First-principles data

gas-phase dissociative attachment (e + CuCl(OH2) → H2O + CuCl⁻)
functional: B2GP-PLYP-D3(BJ)//ωB97X-D3(BJ)
remark: not checked against measurements
thermochemical threshold energy at 0 K: -0.10 eV

the gas-phase reaction MoCl5(py) → MoCl5 + pyridine, py: pyridine
functional: CCSD(T)//PBE0-D3(BJ)
bond dissociation enthalpy at 298 K: 113.2 kJ/mol

the reaction Ru(EtCp)(dmpd)* + O* → Ru(cyclo[C(CHCH3)CHCHCHCH])(dmpd)* + OH* on Ru(0001) precovered with 7.5 O per nm², 1.59 nm² cell, dmpd: 2,4-dimethylpentadienyl
functional: rev-vdW-DF2
remark: this method missed its lab check on clean surfaces' barriers; the barrier may be too high, as the path starts above the reactants' lowest state
activation barrier from the separately adsorbed reactants: 1.50 eV

NiSi (space group Pnma, no. 62), Ni antisite on the Si site
functional: PBEsol + dilute-defect thermodynamics with r2SCAN vibrations
remark: not checked against measurements
log10 of the equilibrium concentration per lattice site at 400 °C (stoichiometric crystal): -13.2
log10 of the equilibrium concentration per lattice site at 400 °C (0.2 at.% excess Ni): -2.7
log10 of the equilibrium concentration per lattice site at 400 °C (0.2 at.% excess Si): -25.4

wurtzite BeO (space group P63mc, no. 186), B-on-Be substitution, charge +1, atom: O with 1 B at 1.51 Å and 3 Be at 1.73 Å, 1.5 Å from the defect
functional: r2SCAN ΔSCF
remark: such values missed their lab check
core-level O 1s binding-energy shift (relative to the perfect crystal): 1.54 eV
initial-state part of the O 1s shift (relative to the perfect crystal): 1.66 eV
final-state (screening) part of the O 1s shift (relative to the perfect crystal): -0.12 eV

gaseous SnCl3(OiPr)⁻, doublet, anion of: trichloro(isopropoxo)tin
functional: ωB97X-D3(BJ)
shortest Sn-Cl distance (center to ligand): 2.414 Å
longest Sn-Cl distance (center to ligand): 2.515 Å
Sn-O distance: 1.977 Å
smallest Cl-Sn-Cl angle: 101 degrees
largest Cl-Sn-Cl angle: 149 degrees
smallest Cl-Sn-O angle: 94 degrees

gas-phase reaction Ta(NtBu)H(NMe2)2 → Ta(NtBu)(NMe2) + HNMe2
functional: ωB97M(2)//PBE0-D3(BJ)
remark: not checked against measurements
reaction enthalpy at 298 K: 338.7 kJ/mol

gas-phase dissociation As(vinyl)3 → As(vinyl)2 + C2H3
functional: r2SCAN-D4//ωB97X-D3(BJ)
remark: not checked against measurements
bond dissociation energy at 0 K: 2.52 eV

TaSi2 (space group P6222, no. 180), off-center F on the Ta site
functional: r2SCAN
relaxation volume (243-site supercell): 2.5 Å³
distance from the defect atom to the nearest Si atom: 1.74 Å
displacement of the F defect atom from the center of its site: 1.20 Å
Bader charge of the F defect atom: -0.95 e

initially bare wurtzite ZnO(10-10), after adsorbing 1.5 H per nm², removal of one surface atom as H2O(g), 1.34 nm² cell
functional: r2SCAN+rVV10
remark: not checked against measurements; an upper bound
removal energy (at the easiest site found, with any ligands taken from the surface): 1.28 eV

amorphous InGaZnO4 of low density (4.75 g/cm³), O atom (neighbours Ga at 1.82 Å (which has 3 O), Ga at 1.89 Å (4 O), In at 2.22 Å (5 O); 2.98 Å from the defect) at an O vacancy (charge +2; the missing O was bonded to 1 Ga and 2 Zn; nearest metals Ga at 2.5 Å, Zn at 2.8 Å, Zn at 2.9 Å, In at 3.0 Å and Ga at 3.7 Å)
functional: r2SCAN
remark: not checked against measurements; a learned potential made the glass; without the cell's charged background, about 0.2 eV higher per unit of positive charge; with the core hole its sign may differ
initial-state O 1s binding-energy shift (relative to its element's mean in the defect-free film): 1.06 eV
initial-state O 1s binding-energy shift (relative to the same atom without the defect): 0.93 eV

the gas-phase dissociative ionization e⁻ + C2H5Cl → CH2ClCH2 + H⁺ + 2 e⁻, parent molecule: chloroethane
functional: r2SCAN-D4//ωB97X-D3(BJ)
thermochemical threshold energy at 0 K: 17.67 eV

La-doped HfO2/SiO2 dielectric stack on the (001) surface of silicon, Si dangling bond (backed by three Si) (charge -1; 0.4 Å into the Si from the Si/SiO2 interface at the channel's lower face; nearest its centre are Si at 0.0 Å, Si at 2.3 Å and Si at 2.4 Å) in a stack
functional: PBEsol on HSE06 geometries
remark: atoms' shifts narrowly missed their lab check; one small model of the interface
initial-state Si 2p binding-energy shift caused by the defect (one atom 0.0 Å from the defect's centre): -0.87 eV
initial-state Si 2p binding-energy shift caused by the defect (one atom 2.3 Å from the defect's centre): -0.35 eV
initial-state Si 2p binding-energy shift caused by the defect (one atom 2.4 Å from the defect's centre, the lower in value of 2 sorts there): -0.49 eV
initial-state Si 2p binding-energy shift caused by the defect (one atom 2.4 Å from the defect's centre, the higher in value of 2 sorts there): -0.40 eV
initial-state O 1s binding-energy shift caused by the defect (one atom 2.9 Å from the defect's centre): -0.15 eV
initial-state Si 2p binding-energy shift caused by the defect (one atom 3.5 Å from the defect's centre): -0.12 eV

bare ZrN(100), etch step SF6(g) → 2 F (each on 1 Zr) + SF4 (on 1 Zr), where the SF4 is held only through its F, with no bond from its S to the surface (SF6 breaking its S-F bond), 1.36 nm² cell
functional: RPBE//r2SCAN+rVV10
remark: not checked against measurements; its electronic state is in doubt
reaction energy (from the separated reactants to the product): -6.39 eV

a-SiOC (9 at.% C, H-free, Si42C10O64 supercell), one HCl molecule, single-cell bottleneck in a ring containing 12 silicon, 1 carbon and 11 oxygen atoms, center-to-nearest-atom distance 2.72 Å in the pristine glass, closest approach 1.94 Å between H and O
functional: r2SCAN+rVV10
remark: the glass is a bond-switching model; for the intact gas, which may also react with the glass; the top is approximate, as no saddle converged
length of the hop over the barrier: 3.2 Å
largest net move of an atom of the glass in the hop over the barrier: 0.1 Å
barrier of that single hop from its shallower side (at coarser settings): 0.01 eV
barrier of that single hop from its deeper side (at coarser settings): 0.18 eV

amorphous indium gallium oxide with an atomic In:Ga ratio of 1:1, O atom (bonded to 1 In and 2 Ga at 1.86 to 2.23 Å), quenched structure 4, no defects
functional: r2SCAN
remark: such values missed their lab check; a learned potential made the glass
quadrupole coupling C_Q of ¹⁷O: 5.67 MHz
field-gradient asymmetry η: 0.28

a-HfO2 with 6.7 F/nm², reaction Hf(HCOO)2* + F* + HCOOH(g) → Hf(HCOO)3* + HF(g) at a top Hf atom (originally bonded to 5 F and 1 O), cell area 1.19 nm²
functional: rev-vdW-DF2//r2SCAN+rVV10
remark: not checked against measurements; a state may be metastable; one patch of a glass that a learned potential made; the surface is metastable, as it has a lower form
reaction energy of the ligand's uptake: 0.15 eV

LaNiGa (space group P21/c, no. 14), r2SCAN-relaxed structure, a < b < c
functional: r2SCAN+SOC + Boltzmann transport with a constant mean free path
remark: not checked against measurements
transverse orbital magnetoresistance Δρ/ρ (averaged over three axes, with field times mean free path at 100 T nm): 3.1 %
transverse orbital magnetoresistance Δρ/ρ (averaged over three axes, with field times mean free path at 1000 T nm): 87 %
longitudinal orbital magnetoresistance Δρ/ρ (averaged over three axes, with field times mean free path at 100 T nm): 1.2 %
longitudinal orbital magnetoresistance Δρ/ρ (averaged over three axes, with field times mean free path at 1000 T nm): 21 %

F-Si(111) surface with each top Si atom singly terminated, etch step (*Si)2SiF2 + H2O(g) → (*Si)SiF2(OH) + *SiH (H2O breaking the Si-Si back bond; once the site has reacted with 1 F2), in-plane cell area of 1.15 nm²
functional: rev-vdW-DF2//r2SCAN+rVV10
remark: r2SCAN+rVV10 missed its lab check on barriers; a higher saddle may lie on the way; an adsorbed atom starts beneath the surface; other bonds change too; the saddle covers only a later part of the step; the saddle covers only part of the step
reverse barrier: 1.32 eV

clean (111) surface of copper, reaction HfCp(NMe2)3 → Hf(C5H5)(NMe2)2* + NMe2* (HfCp(NMe2)3 = (cyclopentadienyl)tris(dimethylamido)hafnium) at a full inhibitor layer of diethyl sulfide (bound by Et2S → C4H9S* + ½ H2; 2.7 per nm²), less one molecule per cell,, supercell area of 1.48 nm²
functional: optB88-vdW//r2SCAN+rVV10
remark: not checked against measurements; the inhibitors move aside, over an unknown barrier
reaction energy (from the separated reactants to the adsorbed products): 0.33 eV

Si-doped o-ZrO2 (Pca2₁) at 6.25% of the cation sites, with the dopants layered in successive adjacent cation planes perpendicular to b, lowest unconstrained ferroelectric switching pathway identified for 32 f.u., Zr30Si2O64 supercell, zero external stress
functional: r2SCAN+rVV10
volume per cation site (at the transition state): 33.64 Å³
theoretical band gap (at the transition state): 4.42 eV

beta-SiC, Ge-on-Si substitution, defect conc. 1E20/cm³, charge 0
functional: HSE06 (partly with r2SCAN force constants) + T-matrix and Boltzmann transport
remark: the same calculation in r2SCAN missed its lab check
mean phonon-defect scattering rate (2 THz): 0.20 ns⁻¹
mean phonon-defect scattering rate (3 THz): 1.4 ns⁻¹
mean phonon-defect scattering rate (4 THz): 7.1 ns⁻¹
mean phonon-defect scattering rate (6 THz): 170 ns⁻¹
mean phonon-defect scattering rate (8 THz): 110 ns⁻¹
mean phonon-defect scattering rate (12 THz): 51 ns⁻¹

W (space group Im-3m), As on W's site at the top of the slip by 1/2[11-1] on (112)
functional: r2SCAN
Bader charge of As (on the site nearest the fault plane): -0.79 e
distance from As to its nearest atom (on the site nearest the fault plane): 2.647 Å
Bader charge of As (far from the fault): -0.72 e
distance from As to its nearest atom (far from the fault): 2.757 Å
relaxation volume (far from the fault): -1.3 Å³

zincblende BP (space group F-43m, no. 216), Si-on-B substitution, growth conditions chosen to minimise the dopant's formation energy, chemical potentials of -0.25 eV (Si) and -0.85 eV (B) referenced to the elements
functional: r2SCAN with HSE06 band edges
remark: not checked against measurements
formation energy with Fermi level at valence band top (charge +1): 0.43 eV
formation energy with Fermi level in mid gap: 1.41 eV

gaseous Hf(OiPr), name: isopropoxohafnium
functional: binary-encounter-Bethe (BEB) theory on Hartree-Fock orbitals with an ωB97M-V threshold
remark: not checked against measurements; its ionization threshold is unsure; Hartree-Fock's electronic state may differ from DFT's
total electron-impact ionization cross section at 50 eV: 14.8 Å²
total electron-impact ionization cross section at 70 eV: 15.2 Å²
total electron-impact ionization cross section at 100 eV: 14.5 Å²
total electron-impact ionization cross section at 200 eV: 11.3 Å²
total electron-impact ionization cross section at 500 eV: 6.59 Å²
total electron-impact ionization cross section at 1000 eV: 3.99 Å²

an isolated pair of neutral Rh and Tl atoms, lowest electronic state found, relative to the separate atoms
functional: scalar-relativistic Hartree-Fock
remark: not checked against measurements; lacks spin-orbit coupling, which matters here
interaction energy (1.8 Å apart): 11.54 eV
interaction energy (2 Å apart): 4.769 eV
interaction energy (2.2 Å apart): 1.941 eV
interaction energy (2.4 Å apart): 0.497 eV

gas-phase reaction [La(OtBu)3]2 → 2 La(OtBu)3
functional: a collision-limit estimate on PBE0-D3(BJ)
remark: not checked against measurements
log10 of an upper bound on the high-pressure rate constant in s⁻¹ (200 °C): -5.5
log10 of an upper bound on the high-pressure rate constant in s⁻¹ (300 °C): -1.0
log10 of an upper bound on the high-pressure rate constant in s⁻¹ (400 °C): 2.2

amorphous gallium zinc oxide with an atomic Ga:Zn ratio of 1:1, Ga atom (neighbours O at 1.78, 1.86, 1.90 and 1.91 Å; nearest metal Ga at 2.76 Å; 4.15 Å from the defect) at an O vacancy (charge +1; the missing O was bonded to 1 Ga and 3 Zn; nearest metals Zn at 1.9 Å, Zn at 1.9 Å, Ga at 2.0 Å, Zn at 2.1 Å and Zn at 3.7 Å)
functional: r2SCAN
remark: a learned potential made the glass; this form is never the stable one in HSE06
net s spin on the atom (in its PAW sphere): 0.007 electrons
net p spin on the atom (in its PAW sphere): 0.007 electrons
net d spin on the atom (in its PAW sphere): 0.001 electrons

Al(CH3CH(CH2)CH3)Cl* → AlCl* + CH3CH(CH2)CH3* on the Al-terminated γ-TiAl(110) surface
functional: optB88-vdW//rev-vdW-DF2
remark: this method puts whole depositions too far uphill
reaction energy (each species adsorbed separately): 0.38 eV

otherwise bare GaN(10-10), reaction OH* → O* + H* (decomposition of an adsorbed fragment; the group's H moves to a surface N atom that is three or more bonds from its site, and its O atom bonds to a surface Ga atom that is two bonds from its site) at two bonded surface atoms (Ga-OH and N-H), surface supercell of 1.32 nm²
functional: r2SCAN+rVV10
H-N distance at the transition state (a bond that the reaction forms): 1.04 Å
O-Ga distance at the transition state (a bond that the reaction forms): 2.94 Å
O-H distance at the transition state (a bond that the reaction breaks): 2.04 Å
lower bound on the transition state's imaginary frequency: 134 cm-1

gas-phase ligand exchange Co(acac)2 + BH3 → CoH(acac) + BH2OC(CH3)(CHC(CH3)(O)), acac: acetylacetonate
functional: PBE0-D3(BJ)//ωB97X-D3(BJ)
remark: not checked against measurements
transition-state enthalpy at 298 K (relative to the separated reactants, quartet path, step 1 of 2): -87.1 kJ/mol

reactant complex of the gas-phase oxidative addition Ru(cymene) + HCl → RuH(cymene)Cl, triplet; cymene: p-cymene
functional: ωB97X-D3(BJ) (ωB97X-V for some structures)
entropy at 298 K and 1 bar relative to the separated reactants: -124.9 J/(mol K)